A thin (101)-oriented layer of AlCu₄Sc₅ (~13 Å slab cut parallel to {510} of the cubic parent structure, with Pd occupying the outermost Cu sites) was studied in DFT-HSE06, where its magnetic moment equals 0.07 μ_B/atom.